Simulation summary

PET-OMAD-S (machine-learned potential) predicts that Sn$_2$GePb in Pmm2 (+3.6% shear strain between [010] and [001]) has a strain energy per atom of 2.813 meV per atom and a shear stress of 0.758 GPa.
SCAN gives Ba$_2$HfZrO$_6$ in P4/mmm (-0.8% biaxial strain in the (110) plane) a strain energy per atom of 2.267 meV per atom and an avg. in-plane stress (+ = tension) of -2.867 GPa.
PET-OMat-S (machine-learned potential) predicts that Co2Cu in I4/mcm (at 12 GPa) has an average volume per atom of 11.1 Å³ per atom.
AM05 predicts that TlScS$_2$ in P6$_3$/mmc (remark: doubtful: it includes the strain energy of another functional's geometry) has a ΔE$_f$ of -1.33 eV atom⁻¹.